First-principles data

Compound & Space group & Case & Theory & Calculated band gap [eV] \\
\hline
orthorhombic Al3 Ga1 P2 Sb2 & Amm2, No. 38 & -3% uniaxial strain along [001], other dimensions held & DD-RSH-CAM & 1.13 \\
tetragonal Ba1 Bi1 F1 Se2 & P4/nmm, No. 129 & - & evGW0@r2SCAN & 0.76 \\
orthorhombic CoPd$_2$ intermetallic & Immm, No. 71 & +0.75% biaxial strain in the (001) plane & PBEsol & 0.00 \\
monoclinic thallium lead bromide (Tl$_2$PbBr$_4$) & C2/m, No. 12 & -3.6% uniaxial strain along [100], other dimensions held & HSE06 & 2.83 \\
monoclinic indium aluminum phosphide (In$_2$AlP$_3$) & C2/m, No. 12 & +2.25% biaxial strain in the (001) plane, other dimensions held & HSE06 & 0.00 \\
trigonal Mg4 S2 Se1 Te1 & P3m1, No. 156 & - & HSE06+D3(BJ) & 2.30 \\
Sr2TiIrO6 & C2/m & - & HSE06 & 0.00 \\
orthorhombic Ge1 Mo1 Si2 Ti4 & Imm2, No. 44 & +2.4% biaxial strain in the (001) plane, other dimensions held & LDA & 0.00 \\